1. Ta2W3S5Se5 (Cm), neutral S-on-Se antisite (site 1 of 5), 30-atom cell: rVV10 density of states within about 0.4 eV of the Fermi level 0.278 states/eV per atom
2. KEuPdO3 (C2/m), Hf_Eu defect, 1 in 6: DFT (PBEsol) net spin moment of the cell 31 μB, largest spin moment on one atom 6.191 μB
3. ordered MgAl1.5Ga0.5O4 (Cm): DFT (PBEsol) static dielectric constant 9.3
4. Cs2Tl3I4Br (C2/m): HSE06 hybrid DFT energy of mixing from Cs2Tl3I5 and Cs2Tl3Br5 in the C2/m structure -0.212 meV/atom
5. HfFe4Pt (F-43m), vanadium-for-Hf substitution, 1 in 4: PBEsol+DMFT largest lasting moment of a d shell in the paramagnet 1.462 μB, largest instantaneous moment of a d shell 2.195 μB
6. Zr4CuAs (P4/mcc), (101) surface, 4.1 Å film: DFT-LDA work function 3.52 eV
7. HgGaAlS3Se (P1), neutral Ga vacancy, 35-atom cell: DFT (PBEsol) net spin moment of the cell 1 μB, largest spin moment on one atom 0.322 μB
8. La2PdCu3Al4 (P-4m2), neutral La_Pd defect, 40-atom cell: SCAN+rVV10 density of states within about 0.4 eV of the Fermi level 0.562 states/eV per atom
9. pyrite-type tin(IV) oxide (Pa-3), P_O defect, 1 in 16: DFT (PBEsol) substitution energy 5.23 eV
10. Sr2ZnIn2 (C2/m), neutral V_Zn defect, 30-atom cell, from the pure elements: r2SCAN+SOC (remark: doubtful: it includes the strain energy of another functional's geometry) formation energy 1.13 eV
11. Y6ZnGeN8 (P-42m), neutral Y_i defect, 32-atom cell: r2SCAN meta-GGA largest shift of a host atom 2.639 Å
12. orthorhombic lead dichloride: DFT-LDA theoretical smallest direct gap 2.918 eV; vs experiment: band gap = 4.86 eV (orthorhombic, 5 K, from n=1 and n=2 excitons, assumed hydrogenic, exciton series)
13. Pb4S3Se (P21/m): DFT-LDA (remark: doubtful: it includes the strain energy of another functional's geometry) formation energy -0.55 eV per atom
14. ordered Cd0.75Hg0.25O (Pmmm): r2SCAN+D3(BJ) density of states within about 0.4 eV of the Fermi level 0.161 states/eV per atom
15. Fe2Co3NiPd2 (P-1): HISS magnetic moment 1.70 μB per atom
16. L12 ZrAl3 (Pm-3m), (111) surface, 11.8 Å film: DFT-LDA work function 4.62 eV; vs experiment: ZrAl3 (phase not stated): work function = 3.31 eV (1400 K, approximate)